First-principles data

compound	space group	case	functional	result
Sc2PbH2	P63/mmc	-	r²SCAN	ΔH_f -0.66 eV/atom
Ga₃S₄	No. 58	-	r²SCAN	high-frequency dielectric constant ε_∞ 5.68; lowest optical phonon frequency at Γ 18 cm⁻¹; highest Γ-point phonon frequency including LO–TO splitting 444 cm⁻¹
HoGa₂	No. 191	element: Ga	a learned potential, harmonic, on a structure that the potential relaxed and DFT didn't	lowest Γ-point optical phonon frequency from a machine-learned potential (negative if imaginary) -12 cm⁻¹; maximum phonon frequency at Γ from a machine-learned interatomic potential (no NAC) 270 cm⁻¹; lowest cell-doubling zone-boundary phonon frequency (MLIP, imaginary modes shown as negative) 28 cm⁻¹; largest imaginary phonon frequency from a machine-learning potential (given as negative, 0 if none) -46 cm⁻¹; MLIP maximum phonon frequency 274 cm⁻¹
NaGaS2	I-42d	-	r²SCAN	ΔH_f -1.13 eV/atom